Simulation summary

compound	space group	functional	result
Al$_{2}$CrPd	P4/mmm, tetragonal	r²SCAN	states at the Fermi level per eV per atom of its element (Cr 3d) 0.44; states at the Fermi level per eV per atom of its element (Pd 4d) 0.18; states at the Fermi level per eV per atom of its element (Al 3p) 0.19
HfRh$_{2}$Ti$_{3}$	P4mm, tetragonal	r²SCAN	states at the Fermi level per eV per atom of its element (Hf 5d) 0.40; states at the Fermi level per eV per atom of its element (Ti 3d) 0.47; states at the Fermi level per eV per atom of its element (Rh 4d) 0.24
BSi$_{2}$Ti$_{6}$	P$\bar{6}$2m, hexagonal	r²SCAN	states at the Fermi level per eV per atom of its element (Ti 3d) 0.70; states at the Fermi level per eV per atom of its element (Si 3p) 0.094; states at the Fermi level per eV per atom of its element (B 2p) 0.043
Al$_{3}$NiTa$_{2}$	R$\bar{3}$m, rhombohedral	r²SCAN	states at the Fermi level per eV per atom of its element (Ta 5d) 0.80; states at the Fermi level per eV per atom of its element (Ni 3d) 0.57; states at the Fermi level per eV per atom of its element (Al 3p) 0.15
Hf$_{3}$NZr	Cm, monoclinic	r²SCAN	states at the Fermi level per eV per atom of its element (Hf 5d) 0.31; states at the Fermi level per eV per atom of its element (Zr 4d) 0.41; states at the Fermi level per eV per atom of its element (N 2p) 0.032
C$_{5}$Hf$_{5}$Ti	C2/m, monoclinic	r²SCAN	states at the Fermi level per eV per atom of its element (Hf 5d) 0.42; states at the Fermi level per eV per atom of its element (Ti 3d) 0.25; states at the Fermi level per eV per atom of its element (C 2p) 0.14
SrNiPtAl5	Imm2	r²SCAN	states at the Fermi level per eV per atom of its element (Sr 4d) 0.26; states at the Fermi level per eV per atom of its element (Ni 3d) 0.28; states at the Fermi level per eV per atom of its element (Pt 5d) 0.16; states at the Fermi level per eV per atom of its element (Al 3p) 0.25
Sr2Pd6Ge	P-3m1	r²SCAN	states at the Fermi level per eV per atom of its element (Sr 4d) 0.24; states at the Fermi level per eV per atom of its element (Pd 4d) 0.13; states at the Fermi level per eV per atom of its element (Ge 4s) 0.060; states at the Fermi level per eV per atom of its element (Ge 4p) 0.33
NiPtRuTi	Pmmm, orthorhombic	r²SCAN	states at the Fermi level per eV per atom of its element (Ti 3d) 0.44; states at the Fermi level per eV per atom of its element (Ni 3d) 0.79; states at the Fermi level per eV per atom of its element (Ru 4d) 1.37; states at the Fermi level per eV per atom of its element (Pt 5d) 0.46
La$_{3}$P$_{5}$Zr	P6$_{3}$/mcm, hexagonal	r²SCAN	states at the Fermi level per eV per atom of its element (La 5d) 0.069; states at the Fermi level per eV per atom of its element (La 4f) 0.049; states at the Fermi level per eV per atom of its element (Zr 4d) 0.17; states at the Fermi level per eV per atom of its element (P 3p) 0.31
AgP$_{2}$Se$_{6}$	C2/c, monoclinic	r2SCAN+rVV10	states at the Fermi level per eV per atom of its element (Ag 4d) 0.19; states at the Fermi level per eV per atom of its element (P 3p) 0.030; states at the Fermi level per eV per atom of its element (Se 4p) 0.51
La2PdTe	Cmcm	r2SCAN+rVV10	states at the Fermi level per eV per atom of its element (La 5d) 0.95; states at the Fermi level per eV per atom of its element (La 4f) 0.096; states at the Fermi level per eV per atom of its element (Pd 4d) 0.12; states at the Fermi level per eV per atom of its element (Te 5s) 0.004; states at the Fermi level per eV per atom of its element (Te 5p) 0.064